Computed values

Formula; Space group; Method; Remark; Result
GaMg2Li; Fm-3m; r2SCAN meta-GGA; metallic, and in good metals electrons carry most of the heat; "B/G ratio 1.48; speed of longitudinal sound waves 5.47 km s⁻¹; transverse acoustic velocity 3.26 km s⁻¹; average acoustic velocity 3.61 km s⁻¹; Debye temperature 409 K; theoretical minimum κL 0.97 W m⁻¹ K⁻¹"
CeCrB2O6; R-3; r2SCAN+U; -; "local magnetic moment on Ce 0.97 μ_B; local magnetic moment on Cr 2.47 μ_B"
Au3Nd3Sb4; I-43d; r2SCAN+rVV10; 4f levels left out; "hull distance 0.0 meV per atom; ρ 9.95 g/cm3; formation energy E_f calculated with spin–orbit coupling (SOC) -1.010 eV per atom"
CaMnP2O7; P-1; r2SCAN+U shifted to the HSE06 gap; -; "optical absorption edge at 1 μm⁻¹ (direct transitions only) 6.39 eV; calculated optical absorption onset relative to Eg 0.59 eV; optical absorption edge at 10 μm⁻¹ (direct transitions only) 7.99 eV; 589 nm absorption coefficient due to k-conserving transitions 0.00 per μm; ideal solar cell efficiency η (thickness L = 0.5 μm, direct absorption) 0.0 %"
InCuZrHf; P4mm; r2SCAN meta-GGA; -; "reflectance (λ = 450 nm) 43 %; reflectance (λ = 550 nm) 48 %; reflectance (λ = 633 nm) 53 %; reflectance (λ = 650 nm) 55 %"
Cs5CuO2Se; P4/mmm; r2SCAN+rVV10; -; hole effective mass in the ab plane 1.9 m_e
Zr5YO12; P1; r2SCAN meta-GGA; -; saturation magnetisation μ_0M_s 0.055 T
Hf4In2CN; P-3m1; r2SCAN meta-GGA; -; "G 91.1 GPa; elastic modulus 226 GPa; Poisson's coefficient ν 0.24; ρ 11.7 g/cm3; bulk modulus 146 GPa; universal elastic anisotropy index 0.28"
Cu2DySi2; I4/mmm; r2SCAN meta-GGA; -; bulk modulus B0 127 GPa
Rb3Se2S; P-62m; r2SCAN+rVV10; -; "hole effective mass in the ab plane 8.7 m_e; hole effective mass along c 1.2 m_e"
CuPtFe; P21/m; r2SCAN meta-GGA; -; "n(Fe 3d) per atom summed over filled states 6.6; band center ε_3d − EF of occupied Fe states -3.28 eV; n(Pt 5d) per atom summed over filled states 9.1; band center ε_5d − EF of occupied Pt states -3.76 eV; n(Cu 3d) per atom summed over filled states 9.7; band center ε_3d − EF of occupied Cu states -2.86 eV"
K6HBr5; C2/m; r2SCAN+rVV10 shifted to the HSE06 gap; -; "RI (long-wavelength limit) 1.61; high-frequency dielectric constant 2.60; refractive index at 589 nm 1.64; optical anisotropy Δn in the long-wavelength limit 0.000; birefringence at 589 nm 0.000; Vd 32"
TaSnBiO6; P-31c; r2SCAN meta-GGA; -; "density-of-states mass of conduction electrons 0.50 m_e; electron effective density of states (Nc) at room temperature 8.9e+18 cm⁻³; energy offset of the second conduction band from the first 0.50 eV; mh* 0.61 m_e; valence band DOS mass 0.59 m_e; effective DOS Nv (T = 300 K) 1.1e+19 cm⁻³"
K3La3CeS8; R-3m; HSE06 hybrid DFT; -; calculated VBM–CBM gap 2.69 eV
Sr2NiPd4Sn3; P-4m2; r2SCAN meta-GGA; -; "average Bader volume of Sr 19.2 Å^3; average Bader volume of Ni 17.0 Å^3; average Bader volume of Pd 23.6 Å^3; average Bader volume of Sn 23.5 Å^3"
Al2Pb2Si2O9; Pbcn; r2SCAN shifted to the HSE06 gap; -; "optical absorption edge at 1 μm⁻¹ (direct transitions only) 4.32 eV; calculated optical absorption onset relative to Eg 0.45 eV; optical absorption edge at 10 μm⁻¹ (direct transitions only) 4.82 eV; 589 nm absorption coefficient due to k-conserving transitions 0.00 per μm; ideal solar cell efficiency η (thickness L = 0.5 μm, direct absorption) 0.0 %"